(100) PdSi26C27 surface (F-43m) by r²SCAN -> surface energy 3.28 J/m²
Mo2Pd3 (I4/mmm) by r²SCAN -> density 11.35 g/cm³, energy above competing phases 55 meV/atom, cohesive energy 4.73 eV/atom, states at Fermi level 0.95 per eV per atom
La18Mn8AuSb36 (C2) by r²SCAN (remark: the magnetic order is undecided) -> largest atomic moment 4.08 μB, magnetisation 0.22 T, size of the spin polarisation at Fermi level 53 %, lead of parallel spins over the best other order 2 meV per magnetic atom
La7LuTa8O8N16 (Cm) by HSE06 -> density 9.38 g/cm³, energy above competing phases 61 meV/atom
BiIn2GaS6 (P21/m) by HSE06 -> computed least direct gap 2.76 eV, computed band gap with spin-orbit coupling 2.33 eV
Rb2CaWO2(PO4)2 (C2) by r²SCAN -> density 4.04 g/cm³, energy above competing phases 5 meV/atom, cohesive energy 5.55 eV/atom
CsPbIBr2 (Pnma) by r²SCAN -> volume 41.4 Å³ per atom
Ag2HgSiTe4 (I-4), carriers: holes by HSE06 -> hole mass in HSE06, in the lightest direction 0.47 mₑ, hole mass in HSE06, in the heaviest direction 0.55 mₑ, assured density-of-states mass of the holes in HSE06 0.82 mₑ, complexity factor of the holes in HSE06 2.0, assured complexity factor of the holes in HSE06 2.0, least vertical distance from the holes' band to the next, near its edge, in HSE06 0.00 eV
KAgSn (I4/mmm) by r²SCAN+rVV10 -> shear modulus 14 GPa, Young's modulus 35 GPa
Mn6FeSnN2 (P4/mmm) by r²SCAN -> shear modulus 74 GPa, Young's modulus 186 GPa
Ca3N2 (Ia-3) by HSE06 -> computed band gap 2.08 eV [observed: band gap = 1.55 eV (α, anti-bixbyite)]
(107) Cu3Ag4 surface (I4/mmm) by r²SCAN -> work function 4.51 eV
(11-20) MoTe surface (P63/m) by r²SCAN+rVV10 -> work function 5.10 eV
Pd4AgAu3 (I4/mmm) by r²SCAN -> volume 16.1 Å³ per atom
(110) Cu3TaTe2S2 surface (Cmm2) by r²SCAN (remark: may be polar) -> surface energy 0.58 J/m²
Hf5CN4 (R-3m), dilute Cd dopant by r²SCAN -> heat of solution of Cd 2.12 eV, heat of solution of Cd at saturation 2.12 eV, change of volume by one atom of Cd 3.3 Å³
chalcopyrite MgSiAs2 (I-42d) by r²SCAN, quasi-harmonic to first order -> mean linear thermal expansion at 300 K by r2SCAN 5.0 10⁻⁶/K, mean linear thermal expansion from 300 to 1000 K by r2SCAN 5.8 10⁻⁶/K, mean Grüneisen parameter at 300 K by r2SCAN 0.61, thermal pressure coefficient at 300 K by r2SCAN 0.95 MPa/K
(10-11) NaTl surface (P63/mmc) by r²SCAN+rVV10 -> work function 2.86 eV
VNi4Ge (C2/m) by r²SCAN -> elongation of the equilibrium shape 1.06, flatness of the equilibrium shape 1.01, mean surface energy of the equilibrium shape 2.04 J/m², formation energy of a 5 nm particle -0.043 eV per atom, sphericity of the equilibrium shape 0.92
(103) SrCu2Si2 surface (I4/mmm) by the study of adsorption in HSE06 (starting from r²SCAN's structures) -> adsorption energy of H by HSE06 -0.55 eV, adsorption energy of CO by HSE06 -0.81 eV, adsorption energy of H less that of CO by HSE06 0.26 eV
Ca3Hg (Pnma) by r²SCAN+rVV10 (remark: the magnetic order is undecided) -> net moment 0.01 μB per atom
LiSnSbSe3 (P21/c), (001) surface by r²SCAN+rVV10 -> surface energy 0.22 J/m²
(001) ZrPd2 surface (I4/mmm) by r²SCAN -> surface energy 1.71 J/m²
(11-26) TbHf2Co9 surface (R-3m) by r²SCAN -> work function 4.02 eV